First-principles data

compound	symmetry	system	method	remark	result
Al$_2$CS	P$\bar{4}$m2	Zn atom occupying an Al lattice site ($\mathrm{Zn_{Al}}$), 1 in 16	DFT-HSE06	doubtful: it includes the strain energy of another functional's geometry	ΔE$_{sub}$ 2.99 eV
ε-InSe	-	Cr atom occupying an In lattice site ($\mathrm{Cr_{In}}$) (site 1 of 2), 6.25% Cr	rVV10	-	net spin magnetic moment per cell 3 μ_B; highest spin moment of any atom 2.923 μ_B
RuCo$_2$Ni	R3m	-	DFT-PBEsol	-	near-Fermi-level density of states (DOS, window half-width ≈ 0.2 eV) 1.330 states/eV per atom; mean Fermi speed 2.852 10⁵ m/s; DOS spin polarization near E$_F$ -34.44 %; VRH shear modulus G 119.2 GPa; Hill-averaged Young's modulus 309.0 GPa; second-order elastic constant C$_{11}$ 455.9 GPa
In$_2$Ga$_4$Te$_3$S$_3$	Cm	-	HSE12s	-	theoretical E$_{gap}$ 1.96 eV
Ca$_2$LaAg$_2$Ge$_2$	-	(11$\bar{2}$0) thin film, about 11 Å thick (on the ordered crystal's own axes), with Cu for the outermost Ag	DFT-r2SCAN	-	near-Fermi-level density of states (DOS, window half-width ≈ 0.2 eV) 0.438 states/eV per atom
TiMo$_3$	Cmmm	(010) slab, 6.7 Å film	HSEsol	doubtful: it includes the strain energy of another functional's geometry	surface energy σ 3.21 J/m^2
LaPt$_2$Ge	Pnma	(100) slab, 3.8 Å film	HISS	doubtful: it includes the strain energy of another functional's geometry	surface energy σ 1.30 J/m^2
HfPd$_2$Ag	P4/mmm	Zr atom occupying a Hf lattice site ($\mathrm{Zr_{Hf}}$), 1 in 8	DFT-r2SCAN	-	near-Fermi-level density of states (DOS, window half-width ≈ 0.4 eV) 0.338 states/eV per atom
L12 FePd$_3$	-	Au atom occupying a Pd lattice site ($\mathrm{Au_{Pd}}$), 1 in 24	DFT-PBEsol	-	a 3.833 Å; average nearest-neighbor distance at the 12-coordinate dopant site 2.733 Å; ΔV/V (per-atom volumes) 0.556 %
ordered Sr$_2$Al$_{2.5}$Ga$_{0.5}$	Amm2	-	BLYP	doubtful: it includes the strain energy of another functional's geometry	formation energy from the elements -0.47 eV per atom
Cd5Zn2STe6	P1	neutral S-on-Te antisite (site 1 of 6), 28-atom cell, from the pure elements	SG4	doubtful: it includes the strain energy of another functional's geometry	E$_{form}$ -0.26 eV
TeO$_3$	R$\bar{3}$c	-	DFT-r2SCAN	-	median optical transition energy E$_{med}$ 8.916 eV
BeCuGaSe$_3$	Cm	-	PET-OMAD-S+D3(BJ) (machine-learned potential)	-	softest optical mode frequency at q = 0 (negative if unstable) 63.99 1/cm
Rb2CuAgZn2S4	C2/m	-	DFT-PBEsol	-	volume 23.3 A^3/atom
YCrPt$_6$	P4/mmm	Au atom occupying a Pt lattice site ($\mathrm{Au_{Pt}}$) (next to 8 Pt and 4 Y), 1 in 24	DFT-PBEsol	-	ΔE$_{sub}$ 0.38 eV
Ta$_2$Cr	I4/mmm	(001) slab, 19.3 Å film	DFT-r2SCAN	-	surface energy σ 2.65 J/m^2